Simulation summary

With PBEsol, we obtain for a neutral Zn vacancy in ZnNi2Se4 (I41/amd) (28-atom cell) a DOS near EF (about ±0.4 eV) of 0.602 states/eV per atom.